Crystal	Case	Method	Remark	Result
W(110) (clean surface)	reaction Hf(NMe2)4 → C8H23HfN4* + H* (by C-H scission; Hf(NMe2)4 = tetrakis(dimethylamido)hafnium) at a full inhibitor layer of acetic acid (bound by AcOH → C2H3O2* + ½ H2; 7.4 per nm²), less one molecule per cell,, 1.48 nm² supercell	r²SCAN+rVV10	not checked against measurements; a product has no bond to the surface, and might desorb	reaction energy before product desorption, relative to the separated reactants 0.87 eV
Cu(111) (clean surface)	reaction HfCp(NMe2)3 → C11H22HfN3* + H* (by C-H scission; HfCp(NMe2)3 = (cyclopentadienyl)tris(dimethylamido)hafnium) at a full inhibitor layer of HCOOH (bound by HCOOH → CHO2* + ½ H2; 6.7 per nm²), 1.48 nm² supercell	rev-vdW-DF2//r²SCAN+rVV10	not checked against measurements; the inhibitors move aside, over an unknown barrier	reaction energy before product desorption, relative to the separated reactants -0.83 eV
Y$_{2}$O$_{3}$ (bixbyite), (111) surface, no adsorbates	ligand transfer O* + SF4 → O-SF3* + F*, which hands F to a top Y atom (originally bonded to 5 O), 1.94 nm² surface cell	HSE06-D3(BJ)//r²SCAN+rVV10	not checked against measurements; the ligand ends on another atom	best-site reaction energy, ΔE$_{r}$, with the separated reactants as the zero of energy -3.92 eV
otherwise clean Si(001) surface in its 2×1 reconstruction under +3.0% in-plane strain	reaction H* + H* → H2(g) (recombinative desorption) at the two atoms of one dimer (Si-H and Si-H), 2.51 nm² surface cell	RPBE//r²SCAN+rVV10	not checked against measurements	E$_{rxn}$ to fully separated products 1.77 eV; reaction energy to the adsorbed products, before desorption 1.78 eV; desorption energy of the gaseous product -0.01 eV
the reaction cyclo[CH(SiCl2)CHCHCHCH]* → cyclo[CH(SiCl)CHCHCHCH]* + Cl* on Si-terminated PtSi(011) (axes b < a < c)	-	rev-vdW-DF2	not checked against measurements	energy change of the surface reaction, each species adsorbed on its own -0.21 eV
bare Ru(0001)	reaction [C2H3O2]* + MoO2Cl2 → Cl* + [C2H3O2]MoO2Cl* at a full inhibitor layer of acetic acid (bound by AcOH → C2H3O2* + ½ H2; 7.6 per nm²), 1.57 nm² cell	rev-vdW-DF2//r²SCAN+rVV10	not checked against measurements	reaction energy before product desorption, relative to the separated reactants 0.52 eV
CCO(a) → C2(a) + O(a) on the Mo(110) facet	-	optB88-vdW//rev-vdW-DF2	not checked against measurements	energy change of the surface reaction, each species adsorbed on its own -2.22 eV
reaction Mo((CH3)3CNH2)((CH3)3CN)(NH2)* → Mo((CH3)3CN)(NH2)* + (CH3)3CNH2* on Mo/N-terminated β-Mo2N(001)	-	r²SCAN+rVV10//rev-vdW-DF2	this method puts whole depositions too far uphill; the program warned about an electronic state	energy change of the surface reaction, each species adsorbed on its own -0.55 eV